Simulation summary

At the r²SCAN+U level, alpha-quartz GeO2 (P3_121) shows an enthalpy of formation of -1.86 eV per atom. In the lab, GeO2 (P3121) shows a formation enthalpy of -131.7 kcal/mol, or -1.904 eV/atom (quartz type).
At the r²SCAN level, BeBH4 (C2/m) shows a maximum mass loss as H2 of 16.90 %.
At the r²SCAN level, ScMgNi5 (R3) shows a cell volume per atom of 12.8 A^3/atom.
According to r²SCAN, V3CrFe2 (P-3m1) has a maximum local moment m_max of 2.48 μB, a μ_0M_s of 0.20 T and an unsigned degree of spin polarisation at E_F of 9 %.